First-principles data

Q: What does DFT-HSE06 give for interstitial O (O$_{\mathrm{i}}$) in m-HfO$_2$ (charge -1, spin 1/2, about C1 symmetry, nucleus: Hf with 8 O at 2.05 to 2.37 Å, 2.35 Å from the atom with the most spin) (remark: this charge is never the stable one; the isotropic part lacks core polarization)?
A: The ¹⁷⁷Hf isotropic hyperfine parameter a$_{iso}$ is -8.28 MHz and the b(¹⁷⁷Hf) in A∥ = a + 2b is 0.23 MHz.